r2SCAN predicts that the (100) surface plane of HfTiNiSi₂ in I-4m2 (d_slab = 9.5 Å) has a work function of 4.09 eV.

LDA gives W₂Si₃C₅ in Imm2 a density of states within about 0.4 eV of the Fermi level of 0.355 states/eV per atom.